DFT results

At the rev-vdW-DF2 level, neutral interstitial boron (B_{i}) in Ca3AuIn3Ge2 in P31m, #157 (27-atom cell, from the pure elements) (remark: doubtful: it includes the strain energy of another functional's geometry) shows a defect formation energy of 2.88 eV. At the r2SCAN level, neutral antisite sulfur on the hafnium sublattice (S_{Hf}) in Hf2Zr2NbS10 in P-3m1, #164 (45-atom cell, from the pure elements) (remark: doubtful: it includes the strain energy of another functional's geometry) shows a defect formation energy of 7.24 eV. According to PBEsol, neutral antisite tin on the nickel sublattice (Sn_{Ni}) in NiSn2 in Fm-3m, #225 (24-atom cell, Sn-rich) (remark: doubtful) has a defect formation energy of 2.07 eV. At the SOGGA11 level, a neutral Si-on-Ga antisite in Y3NiGa3Si2 in P31m (27-atom cell, from the pure elements) (remark: doubtful: it includes the strain energy of another functional's geometry) shows a defect formation energy of 0.37 eV. According to PBEsol, a neutral Ti vacancy in TiIrGe in Pnma (24-atom cell, from the pure elements) has a defect formation energy of 2.82 eV. According to PBEsol, a neutral molybdenum monovacancy (V_{Mo}) in TaW2Mo in P4mm, #99 (32-atom cell, from the pure elements) has a defect formation energy of 3.99 eV. At the PBEsol level, a neutral germanium monovacancy (V_{Ge}) in ordered Ba2Si0.5Ge0.5 in R-3m, #166 (24-atom cell, from the pure elements) shows a defect formation energy of 1.63 eV. According to SevenNet-0 (machine-learned potential), a neutral titanium monovacancy (V_{Ti}) in TiMo5PtAl in Pmm2, #25 (32-atom cell, from the pure elements) has a defect formation energy of 3.17 eV. According to r2SCAN+SOC, a neutral titanium monovacancy (V_{Ti}) in Ti6PdAu in Pm-3, #200 (32-atom cell, from the pure elements) (remark: doubtful: it includes the strain energy of another functional's geometry) has a defect formation energy of 2.46 eV. According to HSE06, neutral antisite scandium on the magnesium sublattice (Sc_{Mg}) in MgScCu4 in F-43m, #216 (48-atom cell, from the pure elements) (remark: doubtful: it includes the strain energy of another functional's geometry) has a defect formation energy of 0.48 eV. At the r2SCAN level, neutral interstitial hydrogen (H_{i}) in Sr2NiAuN in P4/mmm, #123 (30-atom cell, from the pure elements) shows a defect formation energy of 0.03 eV. According to PBEsol, a neutral B vacancy (6-fold site) in Rh3NiB2 in C2/m (36-atom cell, from the pure elements) has a defect formation energy of 2.46 eV. According to PBEsol, neutral antisite tantalum on the platinum sublattice (Ta_{Pt}) (site 4 of 4) in Y2TaPt9 in P4/mmm, #123 (24-atom cell, from the pure elements) has a defect formation energy of 1.48 eV. According to PBEsol, a neutral Ti vacancy (site 2 of 2) in Ti6NbMoC4 in R3m (24-atom cell, from the pure elements) has a defect formation energy of 4.40 eV. According to r2SCAN+rVV10, neutral antisite molybdenum on the sulfur sublattice (Mo_{S}) (site 2 of 2) in ordered MoSSe0.5Te0.5 in R3m, #160 (24-atom cell, from the pure elements) has a defect formation energy of 5.44 eV. According to PBEsol, a neutral Nb-on-W antisite in Nb6WAl in Pm-3 (32-atom cell, from the pure elements) has a defect formation energy of 0.21 eV. According to r2SCAN+rVV10, a neutral calcium monovacancy (V_{Ca}) (11-fold site) in Ca6NiAs2 in P-62m, #189 (27-atom cell, from the pure elements) has a defect formation energy of 0.94 eV. According to LDA, a neutral Ag vacancy (next to 10 Ag and 2 Cr) in CrAg8 in I4/mmm (27-atom cell, Cr-rich) (remark: doubtful: it includes the strain energy of another functional's geometry) has a defect formation energy of 1.55 eV. According to LDA, a neutral Si-on-Pt antisite (site 4 of 4) in TiPt4Pd3Si8 in Pm (32-atom cell, from the pure elements) (remark: doubtful: it includes the strain energy of another functional's geometry) has a defect formation energy of 2.69 eV. According to LDA, neutral antisite chlorine on the bromine sublattice (Cl_{Br}) in Sr3AsClBr2 in P4/mmm, #123 (28-atom cell, from the pure elements) (remark: doubtful: it includes the strain energy of another functional's geometry) has a defect formation energy of -0.23 eV. At the r2SCAN level, the neutral bismuth self-interstitial (Bi_{i}) in AgCuBiO4 in Imma, #74 (28-atom cell, from the pure elements) shows a defect formation energy of -1.42 eV. According to r2SCAN+rVV10+SOC, neutral antisite germanium on the zinc sublattice (Ge_{Zn}) (4-fold site) in ordered ZnGe0.5Si0.5N2 in Pm, #6 (32-atom cell, from the pure elements) has a defect formation energy of 2.86 eV. At the PBEsol level, neutral antisite titanium on the barium sublattice (Ti_{Ba}) (site 1 of 2) in Ba3Ti2MnO9 in P-3m1, #164 (45-atom cell, from the pure elements) (remark: doubtful: the cell's symmetry or starting geometry may have kept it from a lower structure) shows a defect formation energy of 4.58 eV. According to PET-OMat-S (machine-learned potential), the neutral lanthanum self-interstitial (La_{i}) in La2Zn2In in P4/mbm, #127 (30-atom cell, from the pure elements) has a defect formation energy of 1.46 eV. At the mBEEF level, a neutral lithium monovacancy (V_{Li}) in ordered Na0.5Li0.5BeP in P-3m1, #164 (54-atom cell, from the pure elements) (remark: doubtful: it includes the strain energy of another functional's geometry) shows a defect formation energy of 2.59 eV. At the PBEsol level, neutral antisite selenium on the sulfur sublattice (Se_{S}) (next to 4 Mg) in Mg3Cd3S2Se4 in P3m1, #156 (36-atom cell, from the pure elements) shows a defect formation energy of 0.35 eV. At the r2SCAN level, a neutral platinum monovacancy (V_{Pt}) (site 1 of 2) in TiSnPt2S8 in P3m1, #156 (36-atom cell, from the pure elements) (remark: doubtful: it includes the strain energy of another functional's geometry) shows a defect formation energy of 5.07 eV. According to r2SCAN, neutral antisite tin on the calcium sublattice (Sn_{Ca}) (8-fold site) in Ca2SnS4 in Ama2, #40 (28-atom cell, from the pure elements) has a defect formation energy of 4.23 eV. According to PBEsol, a neutral Mo-on-Ta antisite in TaNbMo4P6 in P-6m2 (48-atom cell, from the pure elements) has a defect formation energy of 0.41 eV. At the r2SCAN level, neutral interstitial hydrogen (H_{i}) in Hf3S4Te2 in P-3m1, #164 (36-atom cell, from the pure elements) (remark: doubtful: it includes the strain energy of another functional's geometry) shows a defect formation energy of 1.06 eV. At the r2SCAN level, a neutral zirconium monovacancy (V_{Zr}) in ZrPt5As in P4/mmm, #123 (28-atom cell, from the pure elements) shows a defect formation energy of 3.88 eV. According to r2SCAN+D3(BJ)-ATM, a neutral lanthanum monovacancy (V_{La}) (next to 2 C and 4 Se) in La4CSe3 in P2/c, #13 (32-atom cell, from the pure elements) (remark: doubtful: it includes the strain energy of another functional's geometry) has a defect formation energy of 3.12 eV.